DFT results

VHf2C3 (C2/m, no. 12), -2% uniaxial strain along [010] | PBE | a-axis length: 13.90 Å | length of lattice vector b: 3.120 Å | unit-cell edge length c: 6.398 Å | ρ_calc: 10.93 g/cm³ | mean nearest-neighbour (NN) spacing: 2.191 Å | shortest V–neighbor distance in the first coordination shell: 2.135 Å
MoZrS8 (P422, no. 89) | SevenNet-l3i5 (machine-learned potential) | lowest ω_opt(Γ) (< 0 if imaginary): 76.73 cm-1
WTe2, sheet, +3% biaxial strain in its plane | revPBE | conduction band minimum below the vacuum level: 3.95 eV
GaInO3 (R3c, no. 161), +1% biaxial strain in the (10-10) plane | PBEsol | E_strained − E_unstrained: 1.649 meV/atom | average in-plane stress (tensile positive): 2.648 GPa